DFT results

Calculations on PtPd3Ni4 in I4/mmm with DFT-PBEsol yield a magnetic moment of 0.52 μB per atom. With HSEsol, we obtain for Mg2CdZn2S5 in I-4m2 a calculated Eg (direct) of 3.245 eV and a hole effective mass mh* harmonically averaged over directions of 0.542 m0. With MS-B86bl, we obtain for a substitutional Pb impurity at the Nb site in 1T-niobium ditelluride in P-3m1 (25% Pb) an average DOS within approximately ±0.4 eV of the Fermi level of 0.497 states/eV per atom. Calculations on a substitutional P impurity at the Si site (site 3 of 5) in GeSi5 in Cc (1 in 60) with DFT-PBEsol (remark: doubtful: the cells may differ in a second way, such as a distortion that only some of them made, so their differences needn't come from the stated change) yield a calculated widest DOS gap near the Fermi level EF of 0.354 eV. Calculations on In5Ga2As7 in R3m with PBE0 yield a calculated widest DOS gap near the Fermi level EF of 0.934 eV and a calculated HOMO-LUMO gap of 0.934 eV. Calculations on Sc4CSb2 in I4/mmm with SCAN+rVV10 yield an average DOS within approximately ±0.4 eV of the Fermi level of 0.728 states/eV per atom. Calculations on Li substituting for Ga in Ca6MgGa in C2/m (1 in 4) with HSE12s yield an average DOS within approximately ±0.4 eV of the Fermi level of 0.739 states/eV per atom. Calculations on neutral interstitial P in Ga3P2As in Pmn21 (24-atom cell, from the pure elements) with DFT (LDA) (remark: doubtful: it includes the strain energy of another functional's geometry) yield an E_f of 3.01 eV. Calculations on Cl substituting for S in Cs2Pt3S4 in Fmmm (1 in 16) with DFT-HSE06 (remark: doubtful) yield a calculated widest DOS gap near the Fermi level EF of 0.987 eV. With DFT (LDA), we obtain for a neutral O vacancy (next to 1 Ga) in ScInGa2O6 in Cm (30-atom cell) a calculated widest DOS gap near the Fermi level EF of 1.034 eV and a calculated HOMO-LUMO gap of 1.034 eV. Calculations on a neutral Sb-on-Hf antisite (3-fold site) in Hf3C2Sb in P63/mmc (48-atom cell, from the pure elements) with r2SCAN+D3(BJ)+SOC (remark: doubtful: it includes the strain energy of another functional's geometry) yield an E_f of 5.01 eV. With DFT-PBEsol, we obtain for a neutral Pt-on-Au antisite defect in PtPd3Au2 in P4/mmm (24-atom cell, from the pure elements) an E_f of 0.20 eV.